Calculated properties

[r2SCAN] Ba2Pd3P (Pmm2): unscreened free-carrier plasma energy ħω_p = 3.14 eV, minimum unscreened plasma energy over polarizations = 1.10 eV, lowest plasmon excitation energy = 9.50 eV, solar-weighted absorptance of an optically thick sample = 52 %, visible light transmittance of a 10 nm film = 38 %, spectral extent of optical hyperbolicity = 0.00 eV
[r2SCAN+rVV10] Cs2SrH2Cl2 (I4/mmm): E_f = -1.6 eV/atom
[r2SCAN+U+rVV10 shifted to the HSE06 gap] RbKCoCl4 (P21/m): long-wavelength index of refraction = 1.63, high-frequency relative permittivity = 2.65, optical constant n at 589 nm = 1.65, Δn(λ → ∞) = 0.012, birefringence at a wavelength of 589 nm = 0.012, constringence = 42
[r2SCAN+rVV10] Sc3Te2Se2 (C2/m): absorption cross section per unit volume of a small sphere in water from 400 to 700 nm = 8.6 μm²/μm³, absorption cross section per unit volume of a small sphere in water from 700 to 1350 nm = 7.8 μm²/μm³